* NbSbO4 [Pnna]: r2SCAN K/μ 2.57, longitudinal speed of sound 4.83 km s⁻¹, v_t 2.44 km s⁻¹, v_m 2.74 km s⁻¹, Debye temperature 340 K, κ_min 0.94 W/m·K
* ZrMnRu₂ [#123]: r2SCAN (remark: metallic, and in good metals electrons carry most of the heat) K/μ 1.95, longitudinal speed of sound 5.87 km s⁻¹, v_t 3.24 km s⁻¹, v_m 3.61 km s⁻¹, Debye temperature 431 K, κ_min 1.1 W/m·K
* Ti₄RuRh₃ [#123]: r2SCAN (remark: metallic, and in good metals electrons carry most of the heat) K/μ 4.68, longitudinal speed of sound 5.65 km s⁻¹, v_t 2.30 km s⁻¹, v_m 2.61 km s⁻¹, Debye temperature 317 K, κ_min 0.95 W/m·K
* Ba₃AlSb₃ [#64]: r2SCAN+rVV10 K/μ 1.96, longitudinal speed of sound 3.42 km s⁻¹, v_t 1.89 km s⁻¹, v_m 2.10 km s⁻¹, Debye temperature 185 K, κ_min 0.35 W/m·K
* SrMgCuZn₂ [#44]: r2SCAN (remark: metallic, and in good metals electrons carry most of the heat) K/μ 2.37, longitudinal speed of sound 4.00 km s⁻¹, v_t 2.08 km s⁻¹, v_m 2.33 km s⁻¹, Debye temperature 251 K, κ_min 0.60 W/m·K
* Ba₂AgZn [#38]: r2SCAN (remark: metallic, and in good metals electrons carry most of the heat) K/μ 3.25, longitudinal speed of sound 2.35 km s⁻¹, v_t 1.10 km s⁻¹, v_m 1.23 km s⁻¹, Debye temperature 111 K, κ_min 0.23 W/m·K
* Sc₃Pt₂Ag₃ [#189]: r2SCAN (remark: metallic, and in good metals electrons carry most of the heat) K/μ 2.84, longitudinal speed of sound 4.07 km s⁻¹, v_t 1.99 km s⁻¹, v_m 2.24 km s⁻¹, Debye temperature 250 K, κ_min 0.63 W/m·K
* Cs2Rb3IO6 [C2/m]: r2SCAN K/μ 2.18, longitudinal speed of sound 3.53 km s⁻¹, v_t 1.88 km s⁻¹, v_m 2.10 km s⁻¹, Debye temperature 228 K, κ_min 0.54 W/m·K
* Sc₂Bi [#129]: r2SCAN (remark: metallic, and in good metals electrons carry most of the heat) K/μ 1.68, longitudinal speed of sound 4.26 km s⁻¹, v_t 2.45 km s⁻¹, v_m 2.72 km s⁻¹, Debye temperature 279 K, κ_min 0.60 W/m·K
* (H₃O)SbF₆ [#199]: r2SCAN+rVV10 K/μ 2.09, longitudinal speed of sound 3.52 km s⁻¹, v_t 1.90 km s⁻¹, v_m 2.12 km s⁻¹, Debye temperature 283 K, κ_min 0.82 W/m·K
* Sc₁₂Mg₃Zr [#123]: r2SCAN (remark: metallic, and in good metals electrons carry most of the heat) K/μ 1.73, longitudinal speed of sound 5.67 km s⁻¹, v_t 3.24 km s⁻¹, v_m 3.60 km s⁻¹, Debye temperature 369 K, κ_min 0.80 W/m·K
* Sc₄HfZn₅ [#123]: r2SCAN (remark: metallic, and in good metals electrons carry most of the heat) K/μ 1.78, longitudinal speed of sound 5.02 km s⁻¹, v_t 2.84 km s⁻¹, v_m 3.16 km s⁻¹, Debye temperature 357 K, κ_min 0.86 W/m·K